At the rev-vdW-DF2 level, Ba4HgO [No. 63] shows a cell volume per atom of 43.8 Å³/atom.
At the an index that was given by hand level, zinc-blende InSb (gap: HSE06, wavelength: 365, period: 100, width: 30, height: 150) (remark: with an index that was given by hand) shows an ER of the wire-grid polarizer (WGP) at 365 nm of 40.5 dB, a wire-grid polarizer transmittance at 365 nm of 62 %, a film refractive index at 365 nm of 3.50 and an extinction coefficient κ of the film at a wavelength of 365 nm of 2.29.
At the DFT-r2SCAN level, a (10-12)-oriented Tb2CTe surface [No. 194] shows a surface energy of 0.94 J/m2.
At the r2SCAN, from the optical spectrum level, AlB2-type MnB2 shows a conduction-electron plasma energy of 2.68 eV.
According to DFT-r2SCAN, AlTa2O6 [No. 14] has a magnetic moment of 0.00 Bohr magnetons per atom.
At the DFT-r2SCAN level, Sc7BCl12 [No. 146] shows a density of 2.83 g/cm³, an E_hull (compound itself excluded from the hull) of -19 meV per atom and a cohesive energy of 4.64 eV/atom.
According to DFT-r2SCAN, the (100) surface of Cs2NdP5O15 [Cc] has a surface energy of 0.65 J/m2.
At the r2SCAN+rVV10 level, β-V2O5 [P21/m] shows a compression modulus of 66 GPa. Experiment gives V2O5 (Pmmn) a bulk modulus of 50 GPa.
According to PBE0, CaNb2O4 [Pbcm] has a magnetic moment of 0.00 Bohr magnetons per atom.
At the TASK level, KCuO [No. 139] shows a computed energy band gap of 2.25 eV.
At the DFT-r2SCAN level, the (001) surface of PbHfS3 [Pnma] shows a surface energy of 0.15 J/m2.
According to DFT-r2SCAN, a (11-20)-oriented ordered Mg0.8Cd0.2Te surface [No. 160] has an IP of 5.88 eV.